First-principles data

With r²SCAN, we obtain for the Ag2AlBO4 (100) surface (space group I-4, No. 82) (d_slab = 9.6 Å) a surface energy σ of 1.51 J/m2.